Ti₂MnPt₂PdAl₂ [P4̄m2], neutral Al vacancy (V_Al), 32-atom cell by HISS -> electronic DOS in a window of about ±0.4 eV centered on the Fermi energy 0.321 states/eV per atom